DFT results

Ba₂Zn₂I (space group R3̄m) by r²SCAN+rVV10 → calculated density 5.14 g cm⁻³, formation energy ΔEcp relative to the most competing phases -64 meV/atom, cohesive energy per atom 2.69 eV atom⁻¹, electronic density of states at the Fermi level N(EF) 0.54 per eV per atom
CuZnPS₄ (space group I4̄) by HSE → ΔHf -0.49 eV atom⁻¹
cubic Na3SbSe4 (space group I-43m) by G0W0 from r²SCAN (with r²SCAN's spin-orbit coupling added) → calculated lowest direct G₀W₀ quasiparticle gap including SOC 2.48 eV, calculated difference between the direct and fundamental band gaps (G0W0+SOC) 0.00 eV
AgInGeSe₄ (space group I4̄) by r²SCAN+rVV10 → calculated density 5.56 g cm⁻³, cohesive energy per atom 3.37 eV atom⁻¹
BeSbAs (space group Pna2₁) by r²SCAN → ΔHf -0.06 eV atom⁻¹
Pb2NbS2 (space group R3m) by r²SCAN+rVV10 → calculated energy band gap 0.00 eV
Sc2Os (space group I4/mmm) by r²SCAN → calculated density 7.67 g cm⁻³, formation energy ΔEcp relative to the most competing phases -20 meV/atom, cohesive energy per atom 5.83 eV atom⁻¹, electronic density of states at the Fermi level N(EF) 0.31 per eV per atom
K₂Na₄S₃ (space group I4/mmm) by HSE → calculated minimum direct energy gap 3.47 eV
ZrGa₂ (space group Fd3̄m) by phonons alone in PBEsol, at 300 K → electron mean free path λ (300 K) 22.9 nm
Ga₂Te₅(NH₂)₂ (space group P1) by HSE06 with spin-orbit coupling → proportion of conduction band edge spin polarization along one axis, HSE06 hybrid functional 87 %, CBM spin splitting (HSE06) 43 meV, HSE06+SOC band gap 1.65 eV, spin splitting at the top of the valence band with the HSE06 hybrid functional 163 meV, Rashba spin-orbit coupling parameter at the bottom of the conduction band in HSE06 0.53 eV Å, overall uniaxial spin fraction at the conduction band minimum in HSE06 85 %
Rb₄ZnO₃ (space group P6₃/mmc), gap: HSE06, wavelength: 589, thickness: 500 by an independent-particle absorption spectrum (r²SCAN, shifted to HSE06's gap) → calculated offset of the absorption edge above Eg 0.01 eV, refractive index at 589 nm 1.76, 589 nm birefringence 0.027
Th₂CTe (space group R3̄m) by vdW-DF3-opt2 → magnetization M 0.00 μ_B/atom
CoAlO3 (space group R-3) by r²SCAN (remark: without LO-TO splitting) → ω_max(Γ) 745 cm^-1
Na₂CdSiSe₄ (space group I4̄) by r²SCAN+rVV10 → calculated density 3.86 g cm⁻³, cohesive energy per atom 3.31 eV atom⁻¹
LiCa4Sb2N (space group I-4m2) by r²SCAN → averaged effective mass of the heavier carrier type (electron or hole) 0.40 m_0
ZnF2 (space group I4/m), temperature: 300 by Boltzmann equation in PET-MAD (on a structure that the potential relaxed and DFT didn't) → mean phonon thermal conductivity κph at 300 K from the Peierls-Boltzmann equation with a learned interatomic potential 3.70 W m-1 K-1, highest principal lattice thermal conductivity at 300 K from the Peierls–Boltzmann equation with a machine-learned force field 6.60 W m-1 K-1, lowest directional lattice thermal conductivity at 300 K from the Boltzmann transport equation with a machine-learning interatomic potential 2.30 W m-1 K-1, lattice thermal conductivity anisotropy ratio κ_max/κ_min at 300 K (BTE, machine-learned potential) 2.88, average isotopically pure lattice thermal conductivity at 300 K (BTE, machine-learning potential) 3.70 W m-1 K-1, MLIP-predicted mean relative line width of the phonon modes at 300 K from the Peierls-Boltzmann equation 4.2 %